DFT results

## AuRb5Br4 [I4/mmm, tetragonal]
r2SCAN meta-GGA results
r²SCAN bandgap excluding SOC: 3.25 eV

## Co2Na7O6 [Cc, monoclinic]
r2SCAN+U results
absolute difference between majority- and minority-spin VBM energies: 0.13 eV
energy of the other spin channel's band edge above the conduction band minimum: 0.69 eV

## ScMgON [P4/mmm, tetragonal]
HSE06 hybrid DFT results
theoretical Eg^dir: 2.01 eV
theoretical fundamental gap including spin–orbit effects: 1.99 eV

## TcTa2 [I4/mmm, tetragonal]
r2SCAN meta-GGA results
unscreened Drude plasma frequency ħω_p: 5.77 eV
unscreened plasma energy (minimum over polarisation directions): 4.41 eV
position of the lowest plasmon resonance: 15.20 eV
solar absorptance of an opaque sample: 42 %
luminous transmittance of a 10 nm thick film: 14 %
hyperbolic spectral bandwidth Δ(ħω): 0.00 eV

## AuCu6Ge [P-6m2, hexagonal]
r2SCAN meta-GGA results
E_form: -0.01 eV/atom

## Mg2SeS [P-4m2]
r2SCAN shifted to the HSE06 gap results
n(E ⊥ c) at 589 nm: 2.09
refractive index along the c axis at 589 nm: 2.10

## B2 rubidium fluoride
r2SCAN meta-GGA results
modulus of elasticity in shear: 17.7 GPa
modulus of elasticity: 45.9 GPa
Poisson ratio: 0.29
mass density: 4.51 g/cm^3
bulk modulus: 37.3 GPa
universal anisotropy: 3.1
measured: RbF (Fm-3m): bulk modulus 26.2 GPa; RbF (NaCl structure, Fm-3m): Young's modulus 33.35 GPa (polycrystal, 298 K, Voigt-Reuss-Hill average of single-crystal constants, from single-crystal elastic constants), density 3.8665 g/cm³; RbF (rock salt, Fm-3m): shear modulus 12.74 GPa (single crystal, 300 K, Hill average from single-crystal constants, ultrasonic pulse), Poisson's ratio 0.303 (single crystal, 300 K, Hill average from single-crystal constants, ultrasonic pulse)

## α-Cs2CdI4 [P21/m]
r2SCAN+rVV10 results
shortest Cd–I distance: 2.77 Å
shortest Cs–I distance: 3.79 Å